| crystal | symmetry | functional | result | measured |
|---|---|---|---|---|
| EuAgP | P63/mmc | r²SCAN | mass density 7.28 g/cm³; decomposition energy (negative if stable) -6 meV atom⁻¹; cohesive energy of the solid 3.71 eV/atom; density of states at the Fermi energy 0.13 per eV per atom | - |
| AcAlSi | P-6m2 | r²SCAN | mass density 6.20 g/cm³; decomposition energy (negative if stable) -41 meV atom⁻¹; cohesive energy of the solid 4.58 eV/atom; density of states at the Fermi energy 0.21 per eV per atom | - |
| CaIrSi3 | I4mm | r²SCAN | mass density 6.08 g/cm³; decomposition energy (negative if stable) -13 meV atom⁻¹; cohesive energy of the solid 5.31 eV/atom; density of states at the Fermi energy 0.37 per eV per atom | - |
| La2NiO4 | Immm | r2SCAN+U | mass density 6.55 g/cm³; decomposition energy (negative if stable) 88 meV atom⁻¹ | La2NiO4 (Fmmm): density = 7.02 g/cm³ (powder, 298 K, from literature cell parameters, X-ray density) |